First-principles data

formula & space group & system & functional & remark & calculated bandgap [eV] \\
\hline
CrWCl$_{2}$F$_{4}$ & C2/m, monoclinic & - & r2SCAN & - & 0.0 \\
RbLaSe2 & P-3m1 & - & B3LYP & - & 3.6 \\
K$_{2}$ScSbTe$_{3}$S & Pm, monoclinic & -2.4% axial strain in the [001] direction & r²SCAN+D3(BJ)-ATM & - & 1.6 \\
Sr2Ni4SiGe3 & Amm2 & - & HSE03 & - & 0.0 \\
Hf3Te2 & I4/mmm & - & HSE12s & - & 0.0 \\
SnHgZn$_{3}$S$_{3}$Te$_{2}$ & Cm, monoclinic & - & r²SCAN+rVV10 & - & 1.1 \\
Y2Au2Te & P-6m2 & - & MN15-L & - & 0.0 \\
CaAuCu & Imm2 & - & HSE06 & - & 0.0 \\
IrAlCu$_{2}$ & P4mm, tetragonal & - & WC & - & 0.0 \\
Cs2Mg4Se3S & Amm2 & - & HSE06 & - & 0.0 \\
SrCuH$_{3}$ & Cmc2$_{1}$, orthorhombic & P = 10 GPa & WC & - & 1.2 \\
Hf$_{2}$NbV$_{5}$S$_{12}$ & P1, triclinic & biaxially strained by +3.6% in the (001) plane & vdW-DF3-opt1 & - & 0.4 \\
MgAgAs-type ScAuSn & - & under uniaxial strain of -3% in the [001] direction, other dimensions fixed & r2SCAN & doubtful: the gap is so narrow that the bands may be crossed or inverted & 0.1 \\
SrPbHf$_{2}$S$_{2}$O$_{4}$ & Cm, monoclinic & - & DD-r²SCANH & - & 3.4 \\
LaYRuPd & F$\bar{4}$3m, cubic & - & PBEsol+DMFT & - & 0.0 \\
BaMgCu2 & R-3m & on the lattice of BaMgAu2 & r²SCAN+SOC & - & 0.0 \\